Simulation summary

With LDA, we obtain for Al_Sn in Ni3Sn-type Mn3Sn (1 in 6) a density of states within about 0.4 eV of the Fermi level of 0.963 states/eV per atom, a spin polarisation near the Fermi level of -41.29 %, a net spin moment of the cell of 61.12 μB and a largest spin moment on one atom of 3.577 μB. Calculations on rhombohedral AlInB2O6 (space group R-3, No. 148) with PBEsol yield a volume of 9.2 Å³/atom.